Compound  Symmetry  Case  Theory  Remark  Result
Fe2PtNi  I4/mmm  neutral Pt vacancy (VPt), 32-atom cell  HISS  doubtful  cell spin magnetic moment 59.48 μ_B
YbCrO3  Pnma  N substituting for O (5-fold site), 1 in 24  HSE06  4f levels left out; 4f moments left out  calculated energy of the lowest unoccupied state relative to the highest occupied state 1.875 eV; cell spin magnetic moment 23 μ_B; maximum local spin moment 2.832 μ_B
Pb3Hf2SnO9  P3m1  -  r²SCAN  -  a 5.829 Å; lattice constant c 7.232 Å
La3TiSb5  P6_3/mcm  Ga-for-Sb substitution (GaSb) (8-fold site), 1 in 20  optPBE-vdW  doubtful: it includes the strain energy of another functional's geometry  energy of substitution 1.09 eV
ScZrZn2  Cmcm  (010) surface, 9.3 Å film  r²SCAN  -  near-Fermi-level density of states (DOS, window half-width ≈ 0.2 eV) 0.973 states/eV per atom
La3RhPt2Sn3  P-62m  (10-10) face, 6.6 Å film  HSE06  -  near-Fermi-level density of states (DOS, window half-width ≈ 0.2 eV) 0.339 states/eV per atom
Na2ScO6I  R-3  (11-20) face, 11.0 Å film  PBEsol  -  calculated minimum direct band gap 0.977 eV
FeCo2Pt  P4mm  -  PBEsol  without LO-TO splitting  highest-frequency Γ mode without LO–TO splitting 279 cm-1
cubic BaZrO3  Pm-3m  Rh substituting for Zr, 1 in 7  GAM  -  energy of substitution 8.16 eV
Ga2Al5P5As2  Cm  Cd substituting for Ga (next to 3 As and 1 P), 25% Cd  r²SCAN  -  calculated largest gap near EF 1.296 eV; calculated energy of the lowest unoccupied state relative to the highest occupied state 0.000 eV
gold(I) chloride  I4_1/amd  Pb-for-Au substitution (PbAu), 1 in 16  r²SCAN  -  a 6.982 Å; lattice constant c 8.681 Å; ⟨d⟩ from the doped site to its 2 NNs 2.840 Å
Sn6SiO8  F-43m  Bi substituting for Si, 1 in 4  r²SCAN  doubtful: the cell's symmetry or starting geometry may have kept it from a lower structure  energy of substitution 6.81 eV
HfWO4  I4_1md  -  PBEsol  -  near-Fermi-level density of states (DOS, window half-width ≈ 0.4 eV) 0.374 states/eV per atom; arithmetic mean of the Voigt and Reuss shear moduli 90.12 GPa; Hill-averaged Young's modulus 241.8 GPa; elastic stiffness coefficient c11 495.4 GPa; elastic stiffness coefficient c12 70.14 GPa; elastic stiffness coefficient c13 196.0 GPa
Mg3Cd2BeS3Te3  Cm  -  r²SCAN  -  strong-absorption onset (α = 10 μm⁻¹) 3.575 eV; reflectance R at λ = 589 nm 19.34 %; refractive index n (λ = 589 nm) 2.570; Im(ñ) at 589 nm 0.019; refractive index n (λ = 193 nm) 2.171; Im(ñ) at 193 nm 1.970
Sc2Te3  P-1  -  LDA  -  calculated energy of the lowest unoccupied state relative to the highest occupied state 0.170 eV; calculated largest gap near EF 0.216 eV
LiNbFeSn  F-43m  -  HISS  -  calculated minimum direct band gap 1.901 eV
BaSbO2Cl  Cmcm  -  sX-LDA  -  calculated minimum direct band gap 3.535 eV
Y8Ag2Ga  -  slab cut parallel to the (100) plane, about 8 Å thick (on the ordered crystal's own axes), with Li for the outermost Ag  PBEsol  -  calculated energy gap 0.00 eV
Pd3In  Pm-3m  (311) surface, 6.0 Å film  PBEsol  -  work function φ 4.60 eV
MgVPd14  P4/mmm  Cu-for-Pd substitution (Cu_{Pd}) (site 1 of 5), 1 in 28  r²SCAN  -  near-Fermi-level density of states (DOS, window half-width ≈ 0.4 eV) 1.095 states/eV per atom; spin polarization around the Fermi energy 19.13 %; maximum local spin moment 1.741 μ_B
Cr2CoGe  F-43m  -  SOGGA  doubtful  near-Fermi-level density of states (DOS, window half-width ≈ 0.4 eV) 0.956 states/eV per atom; spin polarization around the Fermi energy 67.45 %; maximum local spin moment 1.631 μ_B
LaIr2B2N  I4/mmm  S substituting for N, 1 in 5  MACE-MPA-0 (machine-learned potential)  -  energy of substitution 1.14 eV
PtAuAg2  R-3m  (11-20) surface, 5.6 Å film  TM  -  work function φ 4.54 eV
NiBF5  C2/c  -  HSE06  not the ground state  calculated largest gap near EF 5.479 eV; calculated energy of the lowest unoccupied state relative to the highest occupied state 5.479 eV; maximum local spin moment 1.800 μ_B